r2SCAN with HSE06 band edges run on zinc hexafluorotitanate (R-3, no. 148), F-site O finished: transition level above valence band (+2/+1) = 1.13 eV
hybrid DFT (HSE06) run on rhombohedral lanthanum aluminate (R-3c, no. 167), O vacancy paired with O-site N finished: transition level above valence band (+3/+2) = 1.24 eV, transition level below conduction band (+3/+2) = 4.23 eV, transition level above valence band (+2/+1) = 1.75 eV, transition level below conduction band (+2/+1) = 3.71 eV, transition level above valence band (+1/0) = 3.74 eV, transition level below conduction band (+1/0) = 1.72 eV